DFT results

Within r2SCAN+D4, La2GaTe in Cmcm is found to have a volume per atom of 31.3 Å³ per atom. Within PET-MAD-S 1.6 (machine-learned potential), NaBrCl2 in No. 166 (remark: doubtful: it relaxed to a cell whose proportions differ from the given one's by over 8%) is found to have a volume per atom of 26.5 Å³ per atom. Within r2SCAN, MgGeN2 in No. 160 (biaxial ε_∥ = +3%, (10-10) plane) is found to have a volume per atom of 12.4 Å³ per atom. MgZn3O4 in I-42m (+0.5% uniaxial strain along [100]) was studied in r2SCAN, where its volume per atom equals 11.8 Å³ per atom.